Simulation summary

With HSE06, we obtain for interstitial H near the SiO₂/Si(110) interface (0.0 Å on the Si side of interface 2, coordinated by 1 O at charge +1 and by 1 Si at charge -1) (remark: one site in one model; one charge is only metastable; its depth differs with its charge; this method missed its lab check) an Et − Ev (+1/0), Si of 1.14 eV, an Ec − E(+1/0), Si of -0.02 eV, a (+1/0) charge transition level above the VBM of amorphous SiO₂ of 4.74 eV and a (+1/0) charge transition level below the CBM of amorphous SiO₂ of 2.73 eV.